Calculated properties

HfFe4Al intermetallic (F-43m, No. 216) by DFT-HSE06 -> electronic DOS in a window of about ±0.4 eV centered on the Fermi energy 0.626 states/eV per atom, near-E_F spin polarization -41.39 %, maximum site-projected spin moment 2.815 μ_B
TiPdIn intermetallic (P-62m, No. 189), (10-10) surface, thickness t = 17.6 Å by DFT-PBEsol -> electronic DOS in a window of about ±0.2 eV centered on the Fermi energy 0.832 states/eV per atom, near-E_F spin polarization 0.89 %, maximum site-projected spin moment 0.626 μ_B
titanium molybdenum silicide TiMoSi (Pnma, No. 62), (001) surface, thickness t = 16.1 Å by vdW-DF2 -> electronic DOS in a window of about ±0.2 eV centered on the Fermi energy 0.642 states/eV per atom
Mg3La3Ir2Au intermetallic (P-62m, No. 189), (10-10) surface, thickness t = 13.1 Å by DFT-r2SCAN -> surface energy per unit area 0.90 J/m2
TiWCo3Al3 intermetallic (P-4m2, No. 115), Hf_W center, 1 of 4 replaced by MACE-MPA-0 (machine-learned potential) -> substitution energy -1.16 eV
InAl5As2Sb4 (P3m1, No. 156), Si_Sb center (site 3 of 4), 1 of 12 replaced by DFT-HSE06 (remark: doubtful: it includes the strain energy of another functional's geometry) -> substitution energy 1.36 eV
Fe5Pt2PdNi2 intermetallic (Pmmm, No. 47), (110) surface, thickness t = 8.5 Å by DFT-PBEsol -> workfunction 5.09 eV
La2Zn3Ga2 intermetallic (C2/m, No. 12) by SevenNet-0 (machine-learned potential) -> bulk modulus K 61 GPa